Simulation summary

InB3P4 (P-43m, #215), keeping the GaB3P4 lattice / GGA-PBE (remark: doubtful) / Hill-averaged shear modulus GH: 79.11 GPa / Hill-averaged Young's modulus: 203.7 GPa / elastic stiffness c11: 248.5 GPa / elastic stiffness c12: 115.3 GPa / elastic stiffness c44: 88.78 GPa / VRH Poisson's ratio: 0.287
Cd2ZnO3 (P-6m2) / SevenNet-0 (machine-learned potential) / Hill-averaged shear modulus GH: 24.66 GPa / Hill-averaged Young's modulus: 68.96 GPa / elastic stiffness c11: 138.1 GPa / elastic stiffness c12: 110.2 GPa / elastic stiffness c13: 91.68 GPa / elastic stiffness c33: 151.3 GPa
B20 cobalt monogermanide (P213, #198) / SevenNet-0 (machine-learned potential) / Hill-averaged shear modulus GH: 43.83 GPa / Hill-averaged Young's modulus: 120.7 GPa / elastic stiffness c11: 203.0 GPa / elastic stiffness c12: 143.2 GPa / elastic stiffness c44: 56.61 GPa
Ni2Au (Immm, #71) / EAM (force field) / Hill-averaged shear modulus GH: 33.70 GPa / Hill-averaged Young's modulus: 93.00 GPa / VRH Poisson's ratio: 0.380 / longitudinal acoustic velocity (polycrystalline average): 3.603 km/s / polycrystalline shear wave velocity: 1.586 km/s / Debye temperature from elastic constants: 226.8 K
CdHgSSe (Pmm2, #25) / PET-OMat-S (machine-learned potential) / Hill-averaged shear modulus GH: 15.51 GPa / Hill-averaged Young's modulus: 41.87 GPa / VRH Poisson's ratio: 0.350 / longitudinal acoustic velocity (polycrystalline average): 3.294 km/s / polycrystalline shear wave velocity: 1.582 km/s / Debye temperature from elastic constants: 173.6 K
Co4FeCrGe2 (R-3m, #166) / PET-OMat-S (machine-learned potential) / Hill-averaged shear modulus GH: 77.93 GPa / Hill-averaged Young's modulus: 204.5 GPa / elastic stiffness c11: 314.4 GPa / elastic stiffness c12: 128.9 GPa / elastic stiffness c13: 100.3 GPa / elastic stiffness c33: 346.4 GPa
L12 Au3Pd / EAM (force field) / Hill-averaged shear modulus GH: 33.56 GPa / Hill-averaged Young's modulus: 94.60 GPa / elastic stiffness c11: 198.1 GPa / elastic stiffness c12: 161.4 GPa / elastic stiffness c44: 50.34 GPa / VRH Poisson's ratio: 0.409
Cd5MgS3Se3 (P3m1, #156) / PET-MAD-S 1.6 (machine-learned potential) / Hill-averaged shear modulus GH: 15.89 GPa / Hill-averaged Young's modulus: 43.39 GPa / elastic stiffness c11: 76.64 GPa / elastic stiffness c12: 45.83 GPa / elastic stiffness c13: 38.58 GPa / elastic stiffness c33: 84.82 GPa
NaMgP (P4/nmm) / PET-MAD-S 1.6 (machine-learned potential) / Hill-averaged shear modulus GH: 37.29 GPa / Hill-averaged Young's modulus: 86.29 GPa / elastic stiffness c11: 92.47 GPa / elastic stiffness c12: 5.25 GPa / elastic stiffness c13: 22.16 GPa / elastic stiffness c33: 95.11 GPa
Bi5GaIn4 (R3m, #160) / PET-MAD-S 1.6 (machine-learned potential) / Hill-averaged shear modulus GH: 17.73 GPa / Hill-averaged Young's modulus: 45.60 GPa / elastic stiffness c11: 63.32 GPa / elastic stiffness c12: 23.67 GPa / elastic stiffness c13: 19.52 GPa / elastic stiffness c33: 67.18 GPa
SiGe (I-4m2) / GGA-PBE / Hill-averaged shear modulus GH: 55.25 GPa / Hill-averaged Young's modulus: 132.5 GPa / elastic stiffness c11: 155.2 GPa / elastic stiffness c12: 20.81 GPa / elastic stiffness c13: 45.12 GPa
BaMnPBi (I4/mmm) / PET-OMat-S (machine-learned potential) / Hill-averaged shear modulus GH: 17.85 GPa / Hill-averaged Young's modulus: 43.20 GPa / VRH Poisson's ratio: 0.210 / longitudinal acoustic velocity (polycrystalline average): 2.732 km/s / polycrystalline shear wave velocity: 1.655 km/s / Debye temperature from elastic constants: 180.3 K
MnCaLi3P3 (R-3, #148) / PET-OMat-S (machine-learned potential) / Hill-averaged shear modulus GH: 26.83 GPa / Hill-averaged Young's modulus: 67.25 GPa / elastic stiffness c11: 76.06 GPa / elastic stiffness c12: 31.55 GPa / elastic stiffness c13: 27.19 GPa / elastic stiffness c33: 84.67 GPa
ScInN2 (Pna21, #33) / PET-OMAD-S (machine-learned potential) / Hill-averaged shear modulus GH: 42.47 GPa / Hill-averaged Young's modulus: 115.5 GPa / structural energy difference relative to the P3m1 form: -1.74 meV/atom / VRH Poisson's ratio: 0.359 / longitudinal acoustic velocity (polycrystalline average): 6.057 km/s / polycrystalline shear wave velocity: 2.838 km/s
Ge7Si3 (R3m, #160) / Tersoff (force field) / Hill-averaged shear modulus GH: 56.98 GPa / Hill-averaged Young's modulus: 138.8 GPa
PTaO4 (Cmcm, #63) / SevenNet-0 (machine-learned potential) / Hill-averaged shear modulus GH: 61.52 GPa / Hill-averaged Young's modulus: 156.7 GPa